Calculated properties

We ran optB88-vdW on tetragonal La2CrCo3P4 [P-4m2, #115] (remark: doubtful) and found that its DOS near E_F (about ±0.2 eV) is 0.470 states/eV per atom.